compound; symmetry; system; theory; result
Sr4AgZn3; Pmm2; (001) surface, ending in Sr over Zn, Zn, Sr, Sr and Ag; DFT-r2SCAN; vacuum work function 2.4 eV
orthorhombic InScTe3; Cmc21; Pm_In defect, at the chemical potential limit most favorable to the defect; r2SCAN+rVV10 with HSE06 band edges; defect formation enthalpy with the Fermi energy at midgap 1.09 eV